DFT results

[GGA-PBEsol] Sn2GeSiO8 [I-4, tetragonal]: bulk modulus = 199 GPa
[MACE-MPA-0 (machine-learned potential)] Al3AsSb2 [P3m1]: bulk modulus = 57 GPa
[MACE-MPA-0 (machine-learned potential)] Co3Ni2Si10 [C2/m, monoclinic]: bulk modulus = 191 GPa
[PET-MAD-S 1.6 (machine-learned potential)] NbPb2 [P6222, hexagonal]: bulk modulus = 92 GPa
[SevenNet-0 (machine-learned potential)] VCr7N8 [P3m1] (remark: doubtful): bulk modulus = 268 GPa
[GGA-PBE] rocksalt SrO: bulk modulus = 84 GPa; vs experiment: bulk modulus = 89.26 GPa (rock salt, single crystal, 298 K, isothermal, ultrasonic pulse)
[SevenNet-l3i5 (machine-learned potential)] Cu6PdSn [P4/mmm, tetragonal]: bulk modulus = 134 GPa
[GGA-PBEsol] Mg4TeSe3 [P-43m, cubic]: bulk modulus = 45 GPa
[MACE-MPA-0 (machine-learned potential)] Cs2SnI6 [Fm-3m]: bulk modulus = 9 GPa
[PET-OMat-S (machine-learned potential)] AuCuSn2 [Imm2, orthorhombic]: bulk modulus = 76 GPa
[LDA] MgZnHf2O6 [R3, rhombohedral]: bulk modulus = 179 GPa
[PET-OMat-S+D3(BJ) (machine-learned potential)] Sn3SSe5 [P3m1, trigonal]: bulk modulus = 32 GPa